When monoclinic Be2Si2P3Sb (space group C2) is calculated with optB88-vdW, the calculated minimum direct band gap is 0.971 eV.

When trigonal Cd3Zn5O8 (space group P3m1) is calculated with DFT (r2SCAN), the calculated minimum direct band gap is 0.287 eV.

We ran hybrid DFT (HSE06) on trigonal Mg2Cd3HgS6 (space group P3m1) and found that its calculated minimum direct band gap is 1.903 eV.

When tetragonal Na2O (sodium oxide) (space group P42/mnm) is calculated with LDA (VWN), the calculated minimum direct band gap is 1.031 eV.